Simulation summary

Calculations on BiGa2In2P3 (space group No. 35) with DFT (LDA) yield a shear modulus (Hill average) of 32.64 GPa, a Young's modulus (Hill average) of 84.23 GPa, a Poisson's ratio (Hill average) of 0.290, a longitudinal speed of sound in a polycrystal of 4.426 km/s, a transverse speed of sound in a polycrystal of 2.405 km/s and an elastic Debye temperature of 274.4 K.
Calculations on AgCuFr2S4Ti (space group No. 21) with DFT-r2SCAN yield a volume of 27.5 Å³/atom.
Calculations on SnGe3C2 (space group Cm) (at 2 GPa) with DFT-PBEsol yield a density of states within about 0.2 eV of the Fermi level of 0.334 states/eV per atom.
Calculations on C7Cr2Si2Ti3 (space group No. 160) (at the lattice parameters of Ti3Mo2Si2C7) with DFT-r2SCAN yield a density of states within about 0.4 eV of the Fermi level of 0.159 states/eV per atom, a spin polarisation near the Fermi level of 46.93 % and a largest spin moment on one atom of 2.036 μB.
Calculations on I4MnRb2 (space group No. 139) (under biaxial strain of -0.75% in the (001) plane) with DFT-PBEsol yield a volume of 40.5 Å³/atom.
Calculations on Zr2Ge (space group I4/mcm) with PET-MAD-S 1.6 (machine-learned potential) yield a lowest optical phonon at the zone centre (negative if imaginary) of 110.1 cm⁻¹.
With DFT-r2SCAN, we obtain for Sb4V (space group No. 15) (remark: doubtful: it relaxed to a cell whose proportions differ from the given one's by over 8%) a lowest optical phonon at the zone centre (negative if imaginary) of 50.22 cm⁻¹.
With GLLB-SC, we obtain for 4H-SZn (space group No. 186) (uniaxially strained by +1.2% along [11-20]) a calculated band gap of 3.62 eV. Experimentally, unstrained SZn (4H, P63mc) has a band gap of 3.85 eV.
With DFT-PBEsol, we obtain for NdFe2Si2 (space group I4/mmm) a density of 6.985 g/cm³, a mean distance to the nearest neighbour of 2.420 Å, a lattice constant a of 3.961 Å, a lattice constant c of 9.459 Å and a mean distance from the Nd site to its 18 nearest neighbours of 3.123 Å.
With DFT-HSE06, we obtain for Sc2Se3Te (space group No. 1) a mean electron effective mass of 0.44 m_e.
Calculations on LuTaO4 (space group Cmc21) with DFT-HSE06 yield a calculated smallest direct gap of 5.409 eV.
Calculations on AgAl5 (space group No. 47) with DFT-r2SCAN yield a volume of 16.2 Å³/atom.
Calculations on Cr3Hf2Mn (space group No. 166) with DFT-r2SCAN yield a lattice constant a of 4.962 Å, a lattice constant c of 12.15 Å, a density of 10.92 g/cm³, a mean distance to the nearest neighbour of 2.622 Å, a shortest distance from Mn to its first shell of neighbours of 2.481 Å and a longest distance from Mn to its first shell of neighbours of 2.481 Å.
With DFT-PBEsol, we obtain for BrFr6ISe2 (space group No. 187) a mean electron effective mass of 0.27 m_e.
Calculations on Bi2FeLa6Ru (space group No. 160) with MS-B86bl (remark: doubtful) yield a formation energy of -0.48 eV/atom.
With SCAN+rVV10, we obtain for AuO2F6 (space group P-1) a largest spin moment on one atom of 0.449 μB.
Calculations on BeCdGeTe4 (space group No. 82) with WC (remark: doubtful: the gap is so narrow that the bands may be crossed or inverted) yield a calculated smallest direct gap of 0.716 eV.
Calculations on CaCoGeSi2 (space group No. 107) with DFT-PBEsol yield a volume of 16.1 Å³/atom.
Calculations on As2B3InSb2 (space group No. 38) with DFT-HSE06 yield a lowest optical phonon at the zone centre (negative if imaginary) of -29.68 cm⁻¹.
Calculations on Pt2W (space group No. 139) with DFT (LDA) (remark: doubtful) yield a mean Fermi velocity of 2.332 10⁵ m/s.
With DFT-HSE06, we obtain for SrBePH (space group P3m1) a mean electron effective mass of 0.56 m_e.
With DFT-r2SCAN, we obtain for PtTa (space group No. 123) a density of states within about 0.2 eV of the Fermi level of 0.510 states/eV per atom, a mean Fermi velocity of 6.648 10⁵ m/s, a Drude plasma energy (mean over directions) of 6.574 eV, a Drude plasma energy (in the basal plane) of 6.739 eV, a Drude plasma energy (along c) of 6.232 eV and a resistivity times mean free path, ρλ (mean over directions) of 8.824 10⁻¹⁶ Ω m².
With DFT-PBEsol, we obtain for HgMg2S6Zn3 (space group No. 156) a hole mass (harmonic mean over directions) of 0.503 m_e, a shear modulus (Hill average) of 22.98 GPa, a Young's modulus (Hill average) of 61.83 GPa, an elastic constant C11 of 102.7 GPa and an elastic constant C12 of 49.40 GPa.
Calculations on MoNb2Sc (space group No. 71) with DFT-PBEsol yield a lowest optical phonon at the zone centre (negative if imaginary) of 126.2 cm⁻¹, an electron-phonon coupling constant λ of 1.191 and an electrons' mean free path at 300 K of 1.888 nm.